Formula & Symmetry & Case & Method & Remark & Softest optical mode frequency at q = 0 (negative if unstable) [cm-1] \\
\hline
orthorhombic AgHS & Aem2 & -1.5% isotropic strain within the (100) plane & DFT-LDA & doubtful: it relaxed to a cell whose proportions differ from the given one's by over 8% & 52.56 \\